Simulation summary

According to r2SCAN+SOC, Ga$_{3}$Pd$_{2}$Ca$_{3}$Ge(10$\bar{1}$0) (space group P$\bar{6}$2m, hexagonal) (18.8 Å thick) (remark: doubtful: it includes the strain energy of another functional's geometry) has an E$_{surf}$ of 1.0 J/m^2.

At the r²SCAN level, a (110) film of Ni4Zn (about 12 Å thick ({210} on the underlying cubic axes)) shows a calculated band gap E$_{g}$ of 0.0 eV.

According to DSH, SnHfS$_{4}$ (space group C2/m, monoclinic) has a calculated largest spacing between adjacent energy levels near the Fermi level of 1.304 eV and a calculated HOMO-LUMO energy gap ΔE$_{HL}$ of 1.304 eV.

According to r²SCAN, Mg substituting for In (site 1 of 2) in CaIn6Sn (space group P4/mmm) (1 in 24) has a c-axis lattice parameter of 4.378 angstrom, a mean dopant-site bond length (CN = 12) of 3.310 angstrom and a volume change per atom of -0.514 %.

At the HSE06 level, InGa3AsSb3 (space group R3m) shows a calculated band gap E$_{g}$ of 0.0 eV.

At the r2SCAN+SOC level, A15 V3Ge (space group Pm-3n) shows a density of electronic states g(E) within roughly 0.4 eV on either side of the Fermi level of 1.198 states/eV per atom.

According to r²SCAN, N at the O position (NO) (5-fold site) in NiSr$_{2}$PoO$_{6}$ (space group C2/m, monoclinic) (1 out of 18) has a cell parameter a of 9.796 angstrom, a unit-cell edge length b of 5.642 angstrom, a c-axis lattice parameter of 5.736 angstrom, a ⟨d$_{NN}$⟩ at the dopant site of 1.834 angstrom and a volume change per atom of 0.331 %.

According to GGA-PBEsol, Bi at the Sb position (BiSb) in SnIn$_{2}$Au$_{2}$Sb (space group P$\bar{4}$m2, tetragonal) (1 out of 4) has a substitutional energy of 0.0 eV.

According to LDA, Al$_{2}$Fe$_{3}$Ge(10$\bar{1}$0) (space group P6$_{3}$/mmc, hexagonal) (4.2 Å thick) has a net magnetic moment μ of 1.2 μB per atom.

At the GGA-PBEsol level, a neutral Au antisite on the Cu site (AuCu) (13-fold site) in Cu$_{3}$Au$_{4}$ (space group I4/mmm, tetragonal) (cell size N$_{atoms}$ = 35) shows a density of electronic states g(E) within roughly 0.4 eV on either side of the Fermi level of 0.294 states/eV per atom.

At the HSE06 level, CdCu$_{2}$GeS$_{3}$Te(010) (space group Cm, monoclinic) (11.9 Å thick) shows an electron affinity of 4.2 eV.

At the r2SCAN+SOC level, MoNbHf$_{4}$N$_{6}$ (space group Amm2, orthorhombic) (remark: doubtful: it includes the strain energy of another functional's geometry) shows an E$_{form}$ of -1.5 eV atom⁻¹.

According to HSE06+D3(BJ), a 2D sheet of ReMo$_{3}$TaS$_{10}$ (space group Cm, monoclinic) (1L) has a calculated direct gap E$_{g}$,dir of 1.335 eV.

According to r²SCAN, neutral O at an interstitial site ($\mathrm{O_{i}}$) in Al$_{2}$CuY (space group C2/m, monoclinic) (cell size N$_{atoms}$ = 36) has a density of electronic states g(E) within roughly 0.4 eV on either side of the Fermi level of 0.443 states/eV per atom.

According to r²SCAN, a neutral Sc vacancy (10-fold site) in Sc4Ir2In (space group R-3m) (49-atom cell, from the pure elements) has a defect formation enthalpy ΔH$_{f}$ of 2.2 eV.

According to r²SCAN, a neutral vacancy on the Si sublattice (VSi) (site 4 of 6) in Ge$_{3}$Si$_{6}$C (space group Imm2, orthorhombic) (cell size N$_{atoms}$ = 50) has an avg. 1NN radial relaxation around the defect (+ outward, − inward) of -0.356 angstrom and a maximum host-atom displacement of 0.485 angstrom.

At the HSE06+D3 level, a 2D sheet of MoSSe (space group R3m, rhombohedral) (number of layers: 2) shows a calculated direct gap E$_{g}$,dir of 2.122 eV and a direction-averaged hole mass m$_{h}$ (harmonic mean) of 0.981 m0.

At the r²SCAN level, Pt$_{3}$Co(10$\bar{1}$0) (space group R$\bar{3}$m, rhombohedral) (7.8 Å thick) shows a vacuum work function of 5.3 eV.

According to GGA-PBEsol, In3Ga2AlAs6 (space group C2) has a compression modulus of 62 GPa.

At the GGA-PBEsol level, Ga$_{2}$MnSrGe (space group P2/m, monoclinic) shows a density of electronic states g(E) within roughly 0.4 eV on either side of the Fermi level of 0.492 states/eV per atom, a spin polarization near the Fermi level of 6.18 % and a largest atomic spin magnetic moment of 0.131 μB.

According to HSE06, a neutral vacancy on the Rb sublattice (VRb) in PdRb$_{2}$Cl$_{3}$I (space group Amm2, orthorhombic) (28-atom supercell, referenced to the pure elements) (remark: doubtful: it includes the strain energy of another functional's geometry) has a defect formation enthalpy ΔH$_{f}$ of 4.5 eV.

According to PET-OMat-S (machine-learned potential), WNb$_{6}$CN$_{6}$ (space group P3m1, trigonal) has an E$_{form}$ of -1.0 eV atom⁻¹.

According to rev-vdW-DF2, a neutral Ti vacancy (site 2 of 3) in NbTi3O8 (space group Pmm2) (24-atom cell, from the pure elements) (remark: doubtful: it includes the strain energy of another functional's geometry) has a defect formation enthalpy ΔH$_{f}$ of 10.8 eV.

At the EV93 level, Ga$_{2}$ZnAl$_{3}$Cu$_{10}$ (space group Amm2, orthorhombic) shows a density of electronic states g(E) within roughly 0.4 eV on either side of the Fermi level of 0.215 states/eV per atom.

At the vdW-DF3-opt2 level, the neutral C self-interstitial ($\mathrm{C_{i}}$) in W$_{3}$Ta$_{2}$C$_{5}$ (space group P$\bar{6}$m2, hexagonal) (cell size N$_{atoms}$ = 40) shows a density of electronic states g(E) within roughly 0.4 eV on either side of the Fermi level of 0.324 states/eV per atom.

At the r2SCAN+D3(BJ)-ATM+SOC level, the (110) surface of HfZr2Cu (space group P4/mmm) (4.4 Å film) (remark: doubtful: it includes the strain energy of another functional's geometry) shows an E$_{surf}$ of 1.8 J/m^2.

At the LDA level, Bi at the Se position (BiSe) (site 2 of 3) in Sn$_{2}$Pb$_{2}$SSe$_{3}$ (space group P4mm, tetragonal) (1 out of 12) (remark: doubtful) shows a total spin magnetic moment of the cell of 0.000 μB and a largest atomic spin magnetic moment of 0.000 μB.

According to HSE06, SnCu$_{2}$Sc$_{2}$(100) (space group P4/mbm, tetragonal) (3.5 Å thick) has a vacuum work function of 3.6 eV.

According to r²SCAN, ZnLiRbO$_{2}$(100) (space group I$\bar{4}$m2, tetragonal) (7.0 Å thick) has an E$_{vac}$ − E$_{VBM}$ of 4.5 eV.

At the r²SCAN level, a neutral As antisite on the P site (AsP) in Hf$_{2}$AsP (space group P6$_{3}$/mmc, hexagonal) (cell size N$_{atoms}$ = 32) shows a density of electronic states g(E) within roughly 0.4 eV on either side of the Fermi level of 0.247 states/eV per atom.

According to r²SCAN, Mg substituting for Al (site 2 of 6) in GaAl6NP6 (space group Cm) (1 in 18) has a cell parameter a of 16.38 angstrom, a unit-cell edge length b of 3.725 angstrom, a c-axis lattice parameter of 9.286 angstrom, a mean dopant-site bond length (CN = 4) of 2.475 angstrom and a volume change per atom of 0.526 %.

According to GGA-PBEsol, SnCu$_{2}$S$_{2}$Se(110) (space group Cmc2$_{1}$, orthorhombic) (5.8 Å thick) has an electron affinity of 4.5 eV.